We ran r2SCAN on r2SCAN+rVV10 geometries on an isolated slab with 6 metal-atom layers built from bulk P42/nmc HfO$_{2}$ in the (110) orientation (indexed on a 3.6 × 3.6 × 5.2 Å cell, 2×1 cell, bare, held to its symmetry) (remark: not checked against measurements) and found that its energy of the crystal that it was cut from relative to the bulk monoclinic (P21/c) phase is 147.5 meV per cation.
When the gas-phase reaction InEt2(hmds) + H2O → InEt2(OH) + SiMe3(NHSiMe3) (hmds: bis(trimethylsilyl)amido) is calculated with transition-state theory on ωB97M-V//PBE0-D3(BJ) (remark: not checked against measurements; the saddle lies below the separated products; the reactants first form a complex; the barrier from the reactants' complex may be much higher), the log10 of the rate per molecule in s⁻¹ under 100 Pa of the co-reactant (200 °C) is 3.9, the log10 of the rate per molecule in s⁻¹ under 100 Pa of the co-reactant (300 °C) is 3.6 and the log10 of the rate per molecule in s⁻¹ under 100 Pa of the co-reactant (400 °C) is 3.4.
We ran harmonic transition-state theory on r2SCAN+rVV10//rev-vdW-DF2 on CH$_{3}$N(CH)CH$_{3}$(ads) → CH$_{3}$N(CH)CH$_{2}$(ads) + H(ads) on the Cu(111) surface (remark: the same calculation in rev-vdW-DF2 missed its lab check on barriers) and found that its log10 of the forward rate constant in s⁻¹ (200 °C) is 3.3, its log10 of the forward rate constant in s⁻¹ (300 °C) is 4.8, its log10 of the forward rate constant in s⁻¹ (400 °C) is 5.9 and its log10 of the backward rate constant in s⁻¹ (300 °C, per site at unit coverages) is 7.7.
When an In atom (bonded to 5 O; 3.82 Å from the defect) at interstitial H (charge +1; as a hydroxyl; nearest metals Zn at 2.4 Å, Zn at 2.4 Å, In at 2.7 Å, In at 2.8 Å and In at 2.8 Å) in amorphous phase of In-Ga-Zn-O with 2:1:3 cation stoichiometry is calculated with HSE06 on r2SCAN geometries (remark: such values missed their lab check, which had only other elements; a learned potential made the glass), the quadrupole coupling C_Q of ¹¹⁵In is -327 MHz.